optB88-vdW//rev-vdW-DF2 gives CH₃C(O)NCH₂(ads) → CH₃C(O)NCH(ads) + H(ads) on the Rh(111) surface (remark: the same calculation in rev-vdW-DF2 missed its lab check) an activation barrier from the adsorbed reactant of 0.83 eV and an energy of the transition state relative to the gas-phase reactant of -1.60 eV.
rev-vdW-DF2 predicts that the dissociation of adsorbed cyclo[C(CH₃)(SiI₂)CHCHCHCH] into adsorbed MeCp and SiI₂ on the Si-terminated (011) surface of PtSi (lattice parameters b < a < c) (remark: this method missed its lab check) has an activation barrier from the adsorbed reactant of 1.33 eV.
rev-vdW-DF2 predicts that CH₃CH₂O(ads) → CH₃CHO(ads) + H(ads) on the Ir(111) surface (remark: this method missed its lab check) has an activation barrier from the adsorbed reactant of 0.19 eV.
RPBE//rev-vdW-DF2 predicts that the decomposition of adsorbed CCHCHC to adsorbed CHCHC and adsorbed atomic carbon over the Si-terminated (021) surface of C49-phase TiSi₂ (lattice constants a < c < b) has an activation barrier from the adsorbed reactant of 1.39 eV.
optB88-vdW//rev-vdW-DF2 predicts that Al(C₂H₅)₂Cl(a) → Al(C₂H₅)₂(a) + Cl(a) on the Al-terminated (110) face of Al₃Ti (remark: the same calculation in rev-vdW-DF2 missed its lab check; only an estimate, as no saddle converged) has an activation barrier from the adsorbed reactant of 0.04 eV and an energy of the transition state relative to the gas-phase reactant of -1.25 eV.
rev-vdW-DF2 gives the reaction BOC(CF3)(CHC(CF3)(O))* → hfac* + B* on Ru(0001) (hfac: hexafluoroacetylacetonate) (remark: this method missed its lab check; the barrier may be too low, as DFT didn't follow the whole path) an activation barrier from the adsorbed reactant of 1.18 eV.
r2SCAN+rVV10//rev-vdW-DF2 predicts that the reaction Mo(OH)* → Mo* + OH* on Mo/Si-terminated tetragonal MoSi2(110) (remark: the same calculation in rev-vdW-DF2 missed its lab check) has an activation barrier from the adsorbed reactant of 0.85 eV.
optB88-vdW//rev-vdW-DF2 gives the dissociation of adsorbed HI into adsorbed H and I on Mo(110) (remark: the same calculation in rev-vdW-DF2 missed its lab check; the saddle is mainly another motion than the bond's breaking) an activation barrier from the adsorbed reactant of 0.03 eV and an energy of the transition state relative to the gas-phase reactant of -0.86 eV.
optB88-vdW//rev-vdW-DF2 predicts that CH₂C(a) → CHC(a) + H(a) on the Al-terminated (110) face of Al₃Ta (remark: the same calculation in rev-vdW-DF2 missed its lab check) has an activation barrier from the adsorbed reactant of 1.30 eV.
RPBE//rev-vdW-DF2 predicts that RhCl(PF₃)₂* ⟶ Rh(PF₃)₂* + Cl* at the Si-terminated (011) facet of RhSi (MnP structure type, lattice constants b < a < c) (remark: the barrier may be too low, as DFT didn't follow the whole path; it probably has a faster way to split) has an activation barrier from the adsorbed reactant of 0.62 eV and an energy of the transition state relative to the gas-phase reactant of -1.86 eV.
optB88-vdW//rev-vdW-DF2 predicts that the transfer of one hydrogen atom from adsorbed NH₃ to the Mo/N-terminated β-Mo₂N(001) surface to leave adsorbed NH₂ (remark: the same calculation in rev-vdW-DF2 missed its lab check; the program warned about an electronic state) has an activation barrier from the adsorbed reactant of 1.15 eV.
optB88-vdW//rev-vdW-DF2 predicts that AlH₂I(ads) → AlHI(ads) + H(ads) on Al-terminated γ-TiAl(110) (remark: the same calculation in rev-vdW-DF2 missed its lab check; a bond is so stretched that an adsorbate may be little more than its pieces) has an activation barrier from the adsorbed reactant of 0.17 eV.
optB88-vdW//rev-vdW-DF2 predicts that the fragmentation of adsorbed CH₃C(C)C(CH₂)CH₂ into CH₂CCH₂ and CH₃CC adspecies on Al-terminated RuAl(100) (remark: the same calculation in rev-vdW-DF2 missed its lab check) has an activation barrier from the adsorbed reactant of 1.55 eV.